With r2SCAN meta-GGA, we obtain for Li on Ga's site next to Ti on Ga's site in β-Ga2O3 in C2/m (in its lowest form at each charge) (remark: the supercell may bias an open shell's anisotropy; not checked against measurements) a dΔE_f/dε for (001) in-plane biaxial strain (positive in tension), q = +1, εF = 0 at the VBM of -130 meV/% and a slope of defect formation energy vs. tensile strain, uniaxial stress along [100], charge +1, Fermi level at the valence band edge of -79 meV/%. Calculations on β-phase Ga2O3 (C2/m) at a doping level of 3.2×10²¹ cm⁻³ (Mn substituting for 8.33% of the Ga atoms) (neutral impurity under periodic boundary conditions, site surrounded by 6 O, site-symmetry group m (Cs), cell held at the undoped r2SCAN lattice, without spin-orbit coupling) with r2SCAN meta-GGA (remark: not checked against measurements; another form is close in energy, and other methods may prefer it) yield a mean energy of the majority-spin Mn d level in the valence band above the valence band edge of -0.20 eV, a bottom of the majority-spin Mn d level in the valence band (above the valence band edge) of -0.51 eV, a majority-spin Mn d level top in the VB, measured from the VBM of 0.13 eV, a Mn d level filling (majority spin, valence band) of 100 % and a share on Mn of the majority-spin Mn d level in the valence band of 36 %. With LAK on r2SCAN geometries, we obtain for an O atom (bonded to 1 Ga and 2 Zn at 1.80 to 1.95 Å) in amorphous Ga-Zn oxide (Ga:Zn = 2:1) (defect-free, quenched sample 8) (remark: such values missed their lab check; a learned potential made the glass) a ¹⁷O QCC (C_Q) of 4.44 MHz. With ωB97X-D3(BJ), we obtain for the gas-phase ligand exchange Pt(CH3)3Cp + SiH3N(CH3)2 → Pt(N(CH3)2)(CH3)2Cp + SiH3CH3 a 298 K reaction entropy at 1 bar of -50.6 J/(mol K) and a ΔZPVE from reactants to products of -0.5 kJ mol⁻¹. Calculations on B on Si's site next to Pt on Si's site in diamond cubic Si in Fd-3m (in its lowest form at each charge) with HSE06 hybrid DFT yield an algebraically smallest eigenvalue of Pij, the elastic dipole tensor, in the 0 charge state (positive if the crystal expands) of -15.2 eV, a median of the three elastic dipole tensor eigenvalues for the defect with charge 0 (positive when the crystal tends to expand) of -15.2 eV and a largest eigenvalue of the defect force-dipole tensor at charge 0 (positive when the defect expands the lattice) of -7.4 eV. Calculations on a chlorine substitutional on tellurium in ZnTe (zinc telluride) (net magnetization 1 μB (q = 0), 0 μB (q = -1)) with DD-r2SCAN (remark: one charge is never the lowest (negative U); one vibration describes it poorly; from an extrapolated curve; such values missed their lab check) yield a Huang–Rhys factor in charge state -1, starting from the geometry of charge state 0 of 78. With r2SCAN meta-GGA, we obtain for an additional silicon atom in the amorphous TaC matrix (relaxation started from the biggest holes in the network, averaged over sites) (remark: this method missed its lab check; a learned potential made the glass; the glass settled further at some sites; an estimate, as the glass settled further at some sites; single hops understate the barrier to diffusion) a solution energy at the transition state of the lowest-barrier hop (bulk Si reference) of 1.83 eV. With r2SCAN+rVV10, we obtain for a free-standing (001) slab of polar orthorhombic (Pca21) Hf0.5Zr0.5O2 with 6 cation layers (c as polar axis, alternating Hf and Zr planes, 1×2 cell, positive face terminated by 2 OH⁻ and negative face by 2 H⁺, 2 La for Hf with 1 O vacancy per cell of 53 Å², dopants in the mid-slab layers) (remark: not checked against measurements) an average effective coordination number (ECN) of lanthanum atoms of 6.05, a shortest interatomic distance d(La–La) of 3.57 Å, a smallest separation between lanthanum and a vacant oxygen site of 1.79 Å and an average change in bond vectors far from the dopants of 0.16 Å. Calculations on an O atom (bonded to 3 In and 1 Zn; 3.65 Å from the defect) at interstitial H (charge -1; as H on metal; nearest metals Zn at 1.7 Å, Zn at 1.9 Å, In at 2.3 Å, Ga at 2.4 Å and Zn at 3.1 Å) in amorphous multicomponent oxide with In, Ga and Zn cations in a mole ratio of 5:1:3 with r2SCAN meta-GGA (remark: not checked against measurements; a learned potential made the glass; usually not the lowest form at this charge; without the cell's charged background, about 0.2 eV higher per unit of positive charge; with the core hole its sign may differ) yield an initial-state ΔBE(O 1s) vs. the O mean in the defect-free film of -0.11 eV and an initial-state O 1s core-level binding energy shift relative to the same atom in the defect-free structure of 0.00 eV. With HSE06 hybrid DFT, we obtain for a rhenium substitutional on aluminum in InAl7N8 in No. 8 (ordered alloy, Wyckoff position 4b, coordinated by 4 N at an average distance of 1.90 Å) (remark: spin-orbit coupling matters here, and is left out; less sure for a partly filled d or f shell; the host's gap may be too narrow) a (2+/3+) level relative to the valence band maximum of 0.66 eV, a (2+/3+) level's depth below the conduction band minimum of 3.88 eV, a (+/2+) level relative to the valence band maximum of 2.21 eV, a (+/2+) level's depth below the conduction band minimum of 2.33 eV, a (0/+) level relative to the valence band maximum of 3.13 eV and a (0/+) level's depth below the conduction band minimum of 1.41 eV. With r2SCAN meta-GGA, we obtain for Mn on W's site next to a vacancy of W in W in Im-3m (in the lowest form on its migration path) (remark: the same calculation in PBEsol missed its lab check) a trace of the relaxation volume tensor of -7.4 Å3. With scalar-relativistic ωB97M-V, we obtain for an isolated system of one neutral osmium atom and one neutral iridium atom (lowest-energy electronic solution found, vs. two non-interacting atoms) (remark: not checked against measurements) an energy relative to the separated atoms at R = 0.45 Å of 7682.0 eV, an energy relative to the separated atoms at R = 0.5 Å of 5380.1 eV, an energy relative to the separated atoms at R = 0.6 Å of 2729.2 eV, an energy relative to the separated atoms at R = 0.7 Å of 1496.6 eV, an energy relative to the separated atoms at R = 0.8 Å of 855.5 eV and an energy relative to the separated atoms at R = 0.9 Å of 501.8 eV. With HSE06 hybrid DFT, we obtain for S on Sb's site in free-standing monolayer antimonene (buckled honeycomb) (remark: not checked against measurements) a formation energy, neutral charge state, elemental references α-S and solid Sb of 0.46 eV and an E_f(q = 0) with μ_Sb from the pristine monolayer and other chemical potentials from the elements of 0.52 eV. With HSE06 + transition-state theory with r2SCAN prefactors, we obtain for H interstitial in 1:2:1 (In:Ga:Zn) amorphous In-Ga-Zn oxide (realization no. 1 of the 171-atom cell) (remark: a learned potential made the glass; the activation energy is too high, to judge by measurements) a log10 of the pre-exponential factor of the diffusion coefficient in cm²/s, q = +1, from 100 to 400 °C of -1.2. With r2SCAN on HSE06 geometries, we obtain for the lanthanum-lanthanum pair (La_Zr–La_Zr) in zircon-type ZrSiO4 (charge -1, spin 1/2, about Cs symmetry, nucleus: O with 1 Si at 1.62 Å and 2 La at 2.39 to 2.41 Å, with the most spin) (remark: in a test radical the isotropic part was over 25% off the all-electron value) a ¹⁷O hyperfine coupling (Axx + Ayy + Azz)/3 of -35.0 MHz and a ¹⁷O anisotropic hfi parameter (A∥ − a)/2 of -48.5 MHz. Calculations on a self-supporting film (orientation (101), thickness 1.19 nm) of MoSi2 (molybdenum disilicide) in No. 139 (12-atomic-layer slab, Si-terminated on both sides, unrelaxed spacing of 0.99 Å to the subsurface Mo layer, ordered Cl adlayer (7.4 atoms/nm²) on the top surface, T = 300 K, transport along [010], projected onto atomic spheres) with r2SCAN meta-GGA (remark: the adsorbed atoms are so close that they probably repel and overlap) yield a fraction of the ballistic conductance carried by layer 12 from the top (Si) of 8.6 %. With rev-vdW-DF2, we obtain for MoO2I2 adsorbed on Mo(321) with an Al precoverage of 5.4 nm⁻² (cell cross-section 1.11 nm^2) (remark: this method missed its lab check on clean surfaces; it may split as it lands; the clean surface was searched harder than the layer) an adsorption energy penalty vs. the clean surface (positive = weaker binding) of 1.21 eV. With ωB97M-V/SMD//B3LYP-D4, we obtain for aqueous-phase scission of the silicon–oxygen bond in Si(OH)2F-OSi(OH)3 (a molecular model for SiO2) by HF (2 added explicit waters, c(etchant) = 1 mol/L, associative path instead of the lowest path located) (remark: this method missed its lab check) a Gibbs energy of activation at 25 °C taken as the largest increase from the reactants or any preceding minimum of 42.1 kJ mol⁻¹. Calculations on the gallium-carbon pair (Ga_Si–C_i) in 4H-silicon carbide in No. 186 (4H polytype, charge -1, on the Si site with 4 C at 1.88 to 1.89 Å and the C site with 4 Si at 1.88 to 1.90 Å, atom: Ga with 5 C at 1.97 to 2.15 Å, part of the defect) with r2SCAN ΔSCF (remark: such values missed their lab check, which had only other elements) yield a Ga 2p XPS chemical shift vs. Ga on the Si site (q = -1) of 0.62 eV, an initial-state term of ΔEB(Ga 2p) (reference: Ga on the Si site, defect charge -1) of 0.65 eV and a final-state relaxation contribution to the Ga 2p BE shift (reference: Ga on the Si sublattice at charge -1) of -0.03 eV. With r2SCAN+rVV10//rev-vdW-DF2, we obtain for the reaction Ni(CH2CHCH2)Cp(g) + 44/5 O2(g) → Ni(s) + 8 CO2(g) + 17/5 H2(g) + 8/5 H2O(g) (remark: this method missed its lab check, putting depositions too far uphill) a reaction energy (electronic) of -36.03 eV, a Gibbs free energy of reaction at 200 °C and 1 bar partial pressure of each gas of -37.87 eV, a Gibbs free energy of reaction at 300 °C and 1 bar partial pressure of each gas of -38.19 eV and a Gibbs free energy of reaction at 400 °C and 1 bar partial pressure of each gas of -38.53 eV. With rev-vdW-DF2//r2SCAN+rVV10, we obtain for the removal of one surface atom as GeH2(g) on Ge(110) bearing one H per top Ge atom, following adsorption of 1.5 H per nm² (1.36 nm^2 surface supercell) (remark: not checked against measurements; a rebuilt layer, which a real surface needn't reach; an upper bound) an E_rem, lowest value among the sites found, any ligands sourced from the surface of 3.39 eV. Calculations on an O atom (neighbours Ga at 1.82 Å (which has 4 O), In at 2.12 Å (5 O), In at 2.14 Å (3 O); 3.41 Å from the defect) at an O vacancy holding one H (charge 0; as H on metal; the missing O was bonded to 2 In and 1 Ga; nearest metals Ga at 1.8 Å, In at 2.3 Å, Zn at 2.9 Å, In at 3.0 Å and Ga at 3.1 Å) in amorphous InGaZnO4 of low density (4.75 g/cm³) with HSE06 on r2SCAN geometries (remark: not checked against measurements; a learned potential made the glass; this form is never the stable one in HSE06) yield a ¹⁷O isotropic hfcc of -97.0 MHz, a smallest-magnitude ¹⁷O A-tensor principal component of -86.0 MHz, an intermediate-magnitude ¹⁷O A-tensor principal component of -86.0 MHz and a ¹⁷O HFC tensor principal value of greatest magnitude of -118 MHz. With r2SCAN with semicore states, we obtain for an O atom (bonded to 4 Zn at 1.93 to 2.11 Å) in amorphous In-Zn oxide (In:Zn = 1:1) (defect-free, quenched sample 5) (remark: such values missed their lab check; a learned potential made the glass) a ¹⁷O QCC (C_Q) of -3.77 MHz. Calculations on the band of the Si-O stretch of O bonded to Mo and Si (mixed with the antisymmetric Mo-O stretch of O bonded to Mo and Si; one mode per cell) at the reacting site after the step O-H* + O-MoOCl3* → (O)2MoOCl2* + HCl (earlier: MoOCl4 binds at O-H and loses Cl as HCl) on a-SiO2 with 4.1 surface OH sites per nm² (supercell cross-section 1.5 nm²) with DFT (PBEsol) (remark: one small patch, and a learned potential made the glass; another conformer than in r2SCAN+rVV10; the product may have lower forms) yield an average bond length for the stretching mode of 1.644 Å.